Computed values

monoclinic zirconia, (010) surface plane, 10.5 Å film; r²SCAN; conduction band minimum below the vacuum level: 1.27 eV; vs experiment: ZrO2 (phase not stated): electron affinity 2.5 eV
orthorhombic FeNiTlTeS [C222₁]; SCAN (remark: not the ground state); DOS within ~0.4 eV of E_F: 0.579 states/eV per atom; DOS spin polarization near E_F: 5.15 %; maximum local spin moment: 2.829 Bohr magnetons
B1 magnesium oxide, bismuth at the magnesium position (BiMg), 1 in 16; WC (remark: doubtful: the moment doesn't fit the electron count, so bands are partly filled on this k-mesh); total magnetic moment per cell: 0.594 Bohr magnetons; maximum local spin moment: 0.052 Bohr magnetons
NbSe₂ (niobium diselenide), neutral missing selenium atom (VSe) in a sheet, 36-atom cell, Nb-rich; GGA-PBE (remark: doubtful: it includes the strain energy of another functional's geometry); E_form: 0.56 eV
corundum-type gallium oxide, (0001) surface plane, 9.1 Å film; GGA-PBE; computed smallest direct gap: 2.657 eV; vs experiment: bulk Ga2O3 (α (corundum), R-3c): smallest direct gap 5.3 eV
monoclinic NiPt₇GeSi₇ [Pm]; GGA-PBE; average bond length from Ni to its 10 closest atoms: 2.610 angstrom; average bond length from Pt to its 10 closest atoms: 2.697 angstrom
orthorhombic NaSbSeTe [Pmn2₁], 2D sheet, 1 layer; SevenNet-0+D3(BJ) (machine-learned potential) (remark: doubtful); cleavage energy: 0.61 J m⁻²
NbWGe₂Si₂, film, in (100) orientation,, about 12 Å thick (on the ordered crystal's own axes), with Pt for the outermost Ge; rev-vdW-DF2; electron work function: 5.02 eV
graphite (carbon) [P6₃/mmc], substitutional nitrogen impurity (NC) (site 1 of 2), 3.57% N; rev-vdW-DF2 (remark: doubtful); total magnetic moment per cell: 0.118 Bohr magnetons; maximum local spin moment: 0.014 Bohr magnetons
In2SeS [P63mc], sheet, 3 layers; HSE06@PBE; computed bandgap energy: 1.60 eV
rhombohedral bismuth triiodide, 2D sheet, 1 layer; DFT-LDA; cleavage energy: 0.14 J m⁻²
δ-hafnium nitride, (001) surface plane, 6.8 Å film; DFT-LDA; electron work function: 2.63 eV; vs experiment: HfN (Fm-3m): work function 3.7 eV